First-principles data

Crystal, Functional, Remark, Longitudinal speed of sound [km s⁻¹], Shear wave velocity [km s⁻¹]
amorphous Al64B21Zr15 oxynitride with 14% N, r2SCAN+rVV10, a learned potential made the glass, 7.16, 3.92
"glassy SiMgBOxNy (Si:Mg:B = 61:23:16, O:N = 53:47)", r2SCAN+rVV10, a learned potential made the glass, 7.90, 4.44
"glassy SiBCaOxNy (Si:B:Ca = 78:13:9, O:N = 90:10)", r2SCAN+rVV10, a learned potential made the glass, 6.06, 3.57